[r2SCAN] amorphous In-Ga-Zn oxide (In:Ga:Zn = 2:1:1), O atom (bonded to 4 In; 3.32 Å from the defect) at two interstitial H from a split H2 (charge 0; as one H on metal and a hydroxyl; the metals nearest to either H are In at 1.7 Å, Zn at 2.5 Å, Ga at 2.6 Å, In at 2.6 Å and Ga at 3.0 Å) (remark: not checked against measurements; a learned potential made the glass; the structure isn't a minimum in HSE06; with the core hole its sign may differ): initial-state O 1s core-level binding energy shift relative to the O average in the defect-free film = -0.01 eV, defect-induced initial-state shift in the O 1s binding energy of the same atom = -0.16 eV